First-principles data

HfZr$_2$TiSi$_8$ [No. 8], [001]–[010] shear strain: +6.75%
functional: PET-MAD-S 1.6 (machine-learned potential)
E$_{strained}$ − E$_{unstrained}$: 24.36 meV/atom
shear stress: 7.203 GPa

ordered GaSb$_{0.25}$As$_{0.75}$ [No. 215], +3% uniaxial deformation along [110]
functional: GFN1-xTB (tight binding)
E$_{strained}$ − E$_{unstrained}$: 4.706 meV/atom
σ$_{uniaxial}$ (tensile > 0): 1.956 GPa

Zr$_2$Nb$_3$C$_2$N$_3$ [No. 160], (11-20) in-plane biaxial strain of -2%
functional: PET-OMat-S (machine-learned potential)
E$_{strained}$ − E$_{unstrained}$: 14.17 meV/atom
direction-averaged in-plane stress σ$_{ip}$ (positive for tension): -9.975 GPa

zincblende ZnO, +2% biaxial strain in (111), no Poisson relaxation
functional: DFT-PBE
remark: doubtful
E$_{strained}$ − E$_{unstrained}$: 7.184 meV/atom

10H-ZnS [No. 186], (10-10) in-plane biaxial strain of +0.8%
functional: Stillinger-Weber (force field)
E$_{strained}$ − E$_{unstrained}$: 0.746 meV/atom
direction-averaged in-plane stress σ$_{ip}$ (positive for tension): 0.754 GPa

Ta$_2$PdS$_6$, two-dimensional structure, in-plane ε$_{xx}$ = ε$_{yy}$ = +1.6%
functional: CHGNet 0.3.0 (machine-learned potential)
E$_{strained}$ − E$_{unstrained}$: 3.422 meV/atom
mean in-plane 2D stress (positive = tensile): 1.007 N/m

SrPSe3 [P21/c], -0.75% biaxial strain in the (001) plane
functional: PET-MAD-S 1.6 (machine-learned potential)
E$_{strained}$ − E$_{unstrained}$: 0.349 meV/atom
direction-averaged in-plane stress σ$_{ip}$ (positive for tension): -0.284 GPa

MgGeN$_2$ [No. 14], (010) in-plane biaxial strain of +1%
functional: DFT-PBE
E$_{strained}$ − E$_{unstrained}$: 1.450 meV/atom
direction-averaged in-plane stress σ$_{ip}$ (positive for tension): 1.815 GPa